Simulation summary

When CaCl2-type CaBr2 in Pnnm is calculated with r2SCAN0, the heat of formation is -2.40 eV atom⁻¹. In experiments on CaBr2 (Pnnm), the formation enthalpy is -2.33 eV/atom (298 K). When CsCl-type thallium bromide is calculated with HSE06, corrected for spin-orbit coupling, the heat of formation is -0.81 eV atom⁻¹. As measured, TlBr (Pm-3m) has a formation enthalpy of -172.5 kJ/mol (298 K).